Simulation summary

Within ωB97X-D3(BJ), gaseous MnI(CO)4⁻ (doublet, anion of: tetracarbonyliodomanganese) is found to have a Mn-I distance of 2.630 Å, a shortest Mn-C distance (center to ligand) of 1.793 Å, a longest Mn-C distance (center to ligand) of 1.840 Å, a smallest C-Mn-C angle of 91 degrees, a largest C-Mn-C angle of 175 degrees and a smallest C-Mn-I angle of 87 degrees.
gaseous MnI(CO)2 (name: dicarbonyliodomanganese) was studied in ωB97X-D3(BJ), where its Mn-I distance equals 2.511 Å, its Mn-C distance (center to ligand) equals 2.030 Å, its C-Mn-C angle equals 100 degrees and its C-Mn-I angle equals 130 degrees.